DFT results

Compound & Space group & Case & Theory & Remark & Result \\
\hline
Mn3Fe9Co2Ni & Cm & - & MACE-MPA-0 (machine-learned potential) & - & formation energy 0.09 eV per atom \\
MgAg6Al & P4/mmm & - & r2SCAN+D3(BJ)-ATM & - & density of states within about 0.4 eV of the Fermi level 0.271 states/eV per atom \\
La$_2$Sn$_5$ & P2/m, monoclinic & $\mathrm{V_{La}}^{×}$ (10-fold site), 28-atom cell, La-rich & MACE-MPA-0 (machine-learned potential) & - & formation energy 3.10 eV \\
CaIn$_2$Ni$_2$(010) surface & C2/m, monoclinic & 8.0 Å film & rev-vdW-DF2 & - & density of states within about 0.2 eV of the Fermi level 0.699 states/eV per atom \\
BaO$_6$PtRu & P312, trigonal & - & r2SCAN & - & lattice constant a 5.267 Å; lattice constant c 5.651 Å; density 6.477 g/cm³; mean distance to the nearest neighbour 2.021 Å; shortest distance between two atoms 1.933 Å \\
GeS$_3$SnTe & P1, triclinic & - & PBEsol+D3 & doubtful: it relaxed to a cell whose proportions differ from the given one's by over 8% & energy of mixing from SnGeS4 and SnGeTe4 in the I-4 structure 17.93 meV/atom \\
TaNbWMo3 & P21/m & (100) surface, 13.5 Å film & vdW-DF2 & doubtful & density of states within about 0.2 eV of the Fermi level 0.696 states/eV per atom \\
RbScTe$_2$ & P6$_3$/mmc, hexagonal & $\mathrm{Rb_{i}}^{×}$, 32-atom cell & HSE06 & doubtful & net spin moment of the cell 0.000 μB; largest spin moment on one atom 0.000 μB \\
NiO$_4$Zn$_3$ & Cmmm, orthorhombic & - & r2SCANh & not the ground state & magnetic moment 0.25 μB per atom \\
Ge$_4$Hf$_2$Mo$_3$(010) surface & P2$_1$/c, monoclinic & 10.2 Å film & r2SCAN & - & mean distance to the nearest neighbour 2.573 Å; distance between the film's outermost nuclei 8.801 Å; shortest distance between two atoms 2.427 Å \\
Au$_3$TiZn$_2$(110) surface & P4/mmm, tetragonal & 4.3 Å film & r2SCAN & - & density of states within about 0.2 eV of the Fermi level 0.505 states/eV per atom; spin polarisation near the Fermi level 8.17 %; largest spin moment on one atom 1.232 μB \\
Se$_{10}$Sn$_2$Ti$_2$Zr & C2/m, monoclinic & two-dimensional (2D) nanosheet, 1 layer & rev-vdW-DF2 & - & ionization energy 5.68 eV \\